DFT results

With DFT-r2SCAN, we obtain for KScZr2O6 [Imm2] a hole mass (harmonic mean over directions) of 1.288 m_e.
Calculations on tetragonal Sr₂InO₃Cl [P4/nmm] with r²SCAN+D3(BJ) yield a hole mass (harmonic mean over directions) of 0.846 m_e.
Calculations on rhombohedral In₄Al₃P₆As [R3m] with DFT-PBEsol yield a hole mass (harmonic mean over directions) of 0.241 m_e.
With DFT (LDA), we obtain for trigonal RbCdIrBr₆ [P312] (remark: doubtful) a hole mass (harmonic mean over directions) of 2.020 m_e.
Calculations on rhombohedral tritin tetranitride (Sn₃N₄) [R-3m] with TASK yield a hole mass (harmonic mean over directions) of 0.227 m_e.
Calculations on Pb3MgS3Se [R3m] with HLE17 yield a hole mass (harmonic mean over directions) of 0.282 m_e.
With DFT-PBEsol, we obtain for tetragonal RbK₂H₂F [I4/mmm] a hole mass (harmonic mean over directions) of 1.316 m_e, a shear modulus (Hill average) of 12.34 GPa, a Young's modulus (Hill average) of 30.42 GPa, an elastic constant C11 of 35.37 GPa and an elastic constant C12 of 14.63 GPa.
Calculations on monoclinic HgTlBiSnBr₄ [Cm] with DFT-r2SCAN (remark: doubtful) yield a hole mass (harmonic mean over directions) of 0.389 m_e.
Calculations on tetragonal LiAgGa₂S₄ [I-4] with r²SCAN+SOC (remark: doubtful) yield a hole mass (harmonic mean over directions) of 1.811 m_e.
With SG4, we obtain for monoclinic ordered ZnSnP₁.₅Sb₀.₅ [C2] a hole mass (harmonic mean over directions) of 0.091 m_e.
With r²SCAN+SOC, we obtain for orthorhombic K₂PtS₂ [Cmc2₁] (remark: doubtful) a hole mass (harmonic mean over directions) of 2.046 m_e.
With r²SCAN+D4, we obtain for rhombohedral Ga₄AlBN₆ [R3] a hole mass (harmonic mean over directions) of 0.708 m_e.
Calculations on rhombohedral Ba₂AgO₂F [R-3m] with DFT-PBEsol (remark: doubtful) yield a hole mass (harmonic mean over directions) of 2.794 m_e.
With DFT-r2SCAN, we obtain for orthorhombic AgBiSBr₂ [Cmcm] a hole mass (harmonic mean over directions) of 0.789 m_e, a shear modulus (Hill average) of 15.66 GPa, a Young's modulus (Hill average) of 41.35 GPa, a Poisson's ratio (Hill average) of 0.321 and a longitudinal speed of sound in a polycrystal of 3.050 km/s.
Calculations on monoclinic ordered PdTeI₀.₅Br₁.₅ [Pm] with r²SCAN+D3(BJ) (remark: doubtful: the gap is so narrow that the bands may be inverted) yield a hole mass (harmonic mean over directions) of 0.705 m_e.
With DFT-PBEsol, we obtain for rhombohedral Mg₃Zn₄S₇ [R3m] a hole mass (harmonic mean over directions) of 0.550 m_e, a shear modulus (Hill average) of 24.95 GPa, a Young's modulus (Hill average) of 66.73 GPa, an elastic constant C11 of 110.3 GPa and an elastic constant C12 of 49.71 GPa.
Calculations on trigonal Cd₃Mg₃Se₅Te [P3m1] with DFT-r2SCAN yield a hole mass (harmonic mean over directions) of 0.517 m_e.
Calculations on rhombohedral cadmium metagermanate (CdGeO₃) [R-3c] with DFT-PBEsol yield a hole mass (harmonic mean over directions) of 1.909 m_e, a shear modulus (Hill average) of 93.54 GPa, a Young's modulus (Hill average) of 242.5 GPa, a highest zone-centre vibration of the computed cell of 721.0 cm⁻¹, a Poisson's ratio (Hill average) of 0.296 and a longitudinal speed of sound in a polycrystal of 6.591 km/s. In the lab, CdGeO3 (phase not stated) shows a longitudinal speed of sound of 4.78 km/s (polycrystal, complex structure, not garnet, bulk density 5.71 g/cm3).
Calculations on rhombohedral Sn₃CdSSe₃ [R3m] with DFT-r2SCAN (remark: doubtful: the gap is so narrow that the bands may be inverted) yield a hole mass (harmonic mean over directions) of 0.337 m_e.
With DFT-r2SCAN, we obtain for trigonal Cs₃ClI₂ [P-3m1] (remark: doubtful) a hole mass (harmonic mean over directions) of 1.883 m_e.
With DFT-r2SCAN, we obtain for Rb2TaNbS6 [Imm2] a hole mass (harmonic mean over directions) of 0.958 m_e, a shear modulus (Hill average) of 8.59 GPa, a Young's modulus (Hill average) of 23.15 GPa, a Poisson's ratio (Hill average) of 0.347, a longitudinal speed of sound in a polycrystal of 3.086 km/s and a transverse speed of sound in a polycrystal of 1.493 km/s.
With DFT-r2SCAN, we obtain for monoclinic Ga₃Al₃As₄Sb₂ [Cm] a hole mass (harmonic mean over directions) of 0.196 m_e and a highest zone-centre vibration of the computed cell of 366.1 cm⁻¹.
Calculations on monoclinic ordered Si₁.₅Ge₁.₅N₄ [Cc] with DFT-r2SCAN (remark: doubtful) yield a hole mass (harmonic mean over directions) of 1.402 m_e.
With TM, we obtain for vacancy-ordered double perovskite cesium hexabromozirconate (remark: doubtful) a hole mass (harmonic mean over directions) of 1.225 m_e.
Calculations on rhombohedral ordered In₀.₆Al₀.₄P₀.₈As₀.₂ [R3m] with DFT-PBEsol yield a hole mass (harmonic mean over directions) of 0.208 m_e, a shear modulus (Hill average) of 35.49 GPa, a Young's modulus (Hill average) of 91.32 GPa, an elastic constant C11 of 125.5 GPa and an elastic constant C12 of 47.60 GPa.
Calculations on CdMg2Zn2Se5 [R3m] with DFT-PBEsol yield a hole mass (harmonic mean over directions) of 0.381 m_e.
Calculations on monoclinic K₂MgZn₂Se₄ [C2/m] with r²SCAN-L yield a hole mass (harmonic mean over directions) of 1.068 m_e.
With DFT-r2SCAN, we obtain for trigonal RbScHgBr₆ [P312] (remark: doubtful) a hole mass (harmonic mean over directions) of 3.345 m_e.
Calculations on tetragonal Sr₂SeF₂ [I4/mmm] with DFT-PBEsol (remark: doubtful) yield a hole mass (harmonic mean over directions) of 0.828 m_e.
Calculations on rhombohedral Pb₃SnO₆ [R-3] with DFT-r2SCAN yield a hole mass (harmonic mean over directions) of 1.359 m_e.
With SG4, we obtain for tetragonal BiSeO [I4/mmm] (remark: doubtful) a hole mass (harmonic mean over directions) of 0.239 m_e.
With DFT-r2SCAN, we obtain for tetragonal SnPbTi₂O₆ [I4mm] a hole mass (harmonic mean over directions) of 0.646 m_e, a highest zone-centre vibration of the computed cell of 841.8 cm⁻¹ and an energy of mixing from PbTiO3 and SnTiO3 in the P4mm structure of -2.958 meV/atom.